1. Mn diffusion along the Σ7 (111) twist grain boundary in fcc Cu: RPBE (remark: the same calculation in r2SCAN missed its lab check) energy change on segregation from the lowest-energy site in bulk Cu (negative if energetically favourable) -0.02 eV